Calculated properties

compound	symmetry	method	remark	E_form [eV per atom]
Ca3Ga4Al2	C2/m, monoclinic	PBEsol	-	-0.5
ScNbGe	I4/mmm	WC	doubtful: it includes the strain energy of another functional's geometry	-0.7
RaCd2P2	P-3m1, trigonal	r2SCAN	-	-0.7
Ti4Mo	P21/m, monoclinic	MACE-MPA-0 (machine-learned potential)	-	0.0
Pd8Al	I4/mmm	vdW-DF	doubtful: it includes the strain energy of another functional's geometry	-0.2
CaIrAl5Ga	P4mm, tetragonal	LDA	doubtful: it includes the strain energy of another functional's geometry	-0.5
Ga6AlInAs7Sb	Cm, monoclinic	AM05	doubtful: it includes the strain energy of another functional's geometry	-0.3
LaRu2Si2N	I4/mmm, tetragonal	PBEsol	-	-1.0